Calculated properties

With r²SCAN, we obtain for the (100) surface of CdBeSi2P4 in #82 (terminated by 2 P, with BeCdSi2 beneath, from the bulk band edges) an ionization energy of 5.59 eV. Calculations on the (11-1) surface of MgCu2SiTeSe3 in #8 (terminated by half a layer of Mg, with Se beneath, from the bulk band edges) with HSE06 yield an ionization energy of 5.52 eV. Calculations on the (110) surface of In7AlAs8 in F-43m (ending in In3AlAs4 over As, from the bulk band edges) with HSE06 yield an ionization energy of 5.30 eV. Calculations on the (311) surface of spinel Fe2CdO4 in #227 (terminated by half a layer of O, with O beneath, from the bulk band edges) with HSE06 yield an ionization energy of 6.42 eV. Calculations on the (11-20) surface of LaMoN3 in R3c (ending in half a plane of N over half a plane of N and N, from the bulk band edges) with HSE06 yield an ionization energy of 5.68 eV. With HSE06, we obtain for the (01-12) surface of Zr7Cs3BCl20 in #167 (Cl-terminated, with Cl beneath, from the bulk band edges) an ionization energy of 4.70 eV. Calculations on the (100) surface of olivine Mn2GeS4 (Mn-terminated, with 2 S beneath, from the bulk band edges) with HSE06 yield an ionization energy of 6.61 eV. With HSE06, we obtain for the (1-11) surface of rhodonite (Mn4CaSi5O15) (O-terminated, with Mn (out of MnSiO2), O (out of MnO), Mn (out of MnO), SiO2 (out of MnSiO2), O and O beneath, from the bulk band edges) an ionization energy of 6.12 eV. Calculations on the (010) surface of Na2VO8P2 in #14 (Na-terminated, with O and O beneath, from the bulk band edges) with r²SCAN+U yield an ionization energy of 5.42 eV. Calculations on the (01-15) surface of delafossite RhCuO2 in #166 (terminated by half a layer of Cu, with RhO2 beneath, from the bulk band edges) with r²SCAN yield an ionization energy of 4.83 eV. Calculations on the (111) surface of C4H14MnN8O6 in #2 (terminated by H (out of CH3N), with O, half a layer of H, half a layer of H, half a layer of H, O, N, CH2N (out of CH3N) and CH beneath, from the bulk band edges) with HSE06 yield an ionization energy of 5.16 eV. With HSE06, we obtain for the (100) surface of AuIn5Te8 in C2 (ending in InTe2 over Te, from the bulk band edges) an ionization energy of 4.87 eV. With HSE06, we obtain for the (001) surface of OsSbS in #14 (Sb-terminated, with S beneath, from the bulk band edges) an ionization energy of 5.15 eV. With r²SCAN+rVV10, we obtain for the (100) surface of TeO2 in #2 (TeO-terminated, with O beneath, from the bulk band edges) an ionization energy of 5.88 eV. With r²SCAN, we obtain for the (103) surface of Fe2Sr2OSe2F2 in #139 (Se-terminated, with F beneath, from the bulk band edges) an ionization energy of 3.85 eV. With r²SCAN, we obtain for the (0001) surface of takedaite (Ca3B2O6) (BO3-terminated, with 3 Ca beneath, from the bulk band edges) an ionization energy of 5.70 eV. Calculations on the (010) surface of AlInSr2S5 in #36 (InS-terminated, with S beneath, from the bulk band edges) with r²SCAN yield an ionization energy of 6.22 eV. With HSE06, we obtain for the (0001) surface of ordered W0.25Mo0.75S2 in #187 (S-terminated, with Mo, S, S, Mo, S, S and Mo beneath, from the bulk band edges) an ionization energy of 5.63 eV. With HSE06, we obtain for the (0001) surface of Ta2O11Se2 in #166 (O-terminated, with Se beneath, from the bulk band edges) an ionization energy of 10.39 eV. With HSE06, we obtain for the (100) surface of Ba2ZnMoO6 in Fm-3m (ending in half a plane of Ba over O, from the bulk band edges) an ionization energy of 5.02 eV. With r²SCAN, we obtain for the (100) surface of cubic W2HfO8 (terminated by 2 O, with O and W beneath, from the bulk band edges) an ionization energy of 9.37 eV. With r²SCAN+rVV10, we obtain for the (10-1) surface of PbSe2 in #12 (Se-terminated, with Se and Pb beneath, from the bulk band edges) an ionization energy of 5.33 eV. Calculations on the (11-20) surface of InNi2SbO6 in #146 (O-terminated, with O and O beneath, from the bulk band edges) with HSE06 yield an ionization energy of 8.43 eV. Calculations on the (10-11) surface of BaMn2F6 in P-31m (ending in F over F and Mn, from the bulk band edges) with r²SCAN+U yield an ionization energy of 5.63 eV. Calculations on the (100) surface of BaSrMgSbP in Cmc21 (ending in BaSrMgSbP over BaSrMgSbP, from the bulk band edges) with r²SCAN+rVV10 yield an ionization energy of 3.40 eV. With HSE06, we obtain for the (100) surface of Ti3Ca2O8 in #12 (Ca-terminated, with 4 O beneath, from the bulk band edges) an ionization energy of 4.49 eV. With HSE06, we obtain for the (10-11) surface of Ag3NSeO3 in #161 (terminated by half a layer of O, with AgNO beneath, from the bulk band edges) an ionization energy of 6.44 eV. Calculations on the (01-11) surface of Nb6Mg3O11 in #164 (terminated by half a layer of Mg, with Nb beneath, from the bulk band edges) with HSE06 yield an ionization energy of 3.21 eV. Calculations on the (110) surface of double perovskite ReBa2NaO6 (terminated by 2 O, with NaBa2ReO2 beneath, from the bulk band edges) with r²SCAN yield an ionization energy of 5.84 eV. Calculations on the (10-13) surface of Sr3BO3As in #194 (terminated by half a layer of As, with SrO3 beneath, from the bulk band edges) with HSE06 yield an ionization energy of 4.29 eV. With HSE06, we obtain for the (100) surface of BaVO5SeF in #61 (O-terminated, with V beneath, from the bulk band edges) an ionization energy of 7.99 eV. Calculations on the (010) surface of AlAgTeSe in #9 (AgTe-terminated, with AlSe beneath, from the bulk band edges) with HSE06 yield an ionization energy of 5.92 eV.